Calculated properties

r²SCAN gives Sn2AgYS4 (space group P2/m) (under uniaxial strain of -2% in the [001] direction) (remark: without LO-TO splitting) an ω_max(Γ) of 282 cm⁻¹.
r²SCAN predicts that LaCuGe2 (space group R-3m) has a density of states within about 0.2 eV of the Fermi energy of 0.261 states/eV per atom, an average Fermi velocity of 4.558 10⁵ m/s, a ρ × λ (directional average) of 37.40 10⁻¹⁶ Ω m², an ab-plane ρ × λ of 31.95 10⁻¹⁶ Ω m² and a ρ0 × λ (∥ c) of 56.77 10⁻¹⁶ Ω m².
revTPSS predicts that TaAlPb2O6 (space group Fm-3m) has an atomic volume of 12.1 Å^3/atom.
PBEsol gives Mg2BC2 (space group I4/mmm) a bulk elastic modulus of 108 GPa.